DFT results

Task: estimate the PBE result for Sc₆Ga₂BAl₃N₁₂ (space group P31m, No. 157) (remark: doubtful: it includes the strain energy of another functional's geometry).
Answer: mixing enthalpy with respect to P3m1 Sc₂GaAlN₄ and P3m1 Sc₂BAlN₄ -19.44 meV per atom

Q: What does PBE give for Sc₆GaB₂Al₃N₁₂ (space group P31m, No. 157) (remark: doubtful: it includes the strain energy of another functional's geometry)?
A: The mixing enthalpy with respect to P3m1 Sc₂GaAlN₄ and P3m1 Sc₂BAlN₄ is -17.27 meV per atom.